Simulation summary

r2SCAN+SOC gives orthorhombic ZrRhPtPd (No. 47) a calculated band gap of 0.00 eV.

PBEsol+DMFT gives trigonal TiSn2O6 (No. 162) a calculated band gap of 3.89 eV.

DD-r2SCANH gives hexagonal RbCdCl3 (No. 194) a calculated band gap of 6.88 eV.

DFT-LDA predicts that hexagonal Mn2N (No. 194) ((0001)-plane biaxial strain: +3.6%, cell clamped out of plane) has a calculated band gap of 0.00 eV.